BiGaIr2S6 (space group P21/m, no. 11), Va_Ga defect by r2SCAN with HSE06 band edges (remark: further charges may be stable) => zero phonon line (hole capture at charge -2) 0.85 eV, relaxation energy (hole capture at charge -2) 0.18 eV, mean phonon energy (hole capture at charge -2) 29 meV, lower bound on the Huang Rhys factor (hole capture at charge -2) 6.3, classical barrier to nonradiative capture (hole capture at charge -2) 0.61 eV, emission peak if radiative (hole capture at charge -2) 0.67 eV